{"compound": "CdTeMoO6", "space_group": "P-42_1m, #113", "system": "atomically thin sheet, 1 layer", "method": "TPSS", "remark": "doubtful", "mh* (harmonic average over directions) [m0]": 7.846}
{"compound": "InAlN2", "space_group": "P3m1, #156", "system": "Ga replacing In (GaIn) (site 3 of 3), 1 in 9", "method": "HSE06@PBE", "theoretical widest gap in the density of states around EF [eV]": 1.676, "theoretical E_LUMO − E_HOMO [eV]": 1.676, "measured": "Al0.5In0.5N (alloy, wurtzite, P63mc): optical gap 2.56 eV (film, sputtered on sapphire, degenerate n-type 10^20-10^21 cm-3, Burstein-Moss shifted)"}
{"compound": "CdZn4S4Te", "space_group": "Cm, #8", "method": "DFT-LDA", "remark": "doubtful: the gap is so narrow that the bands may be crossed or inverted", "theoretical band-gap energy [eV]": 0.03}
{"compound": "3C-SiC", "space_group": "F-43m", "system": "(110) surface, 15.5 Å film, hydrogen-capped", "method": "HSE06@PBE", "ionization potential (IP) [eV]": 5.65}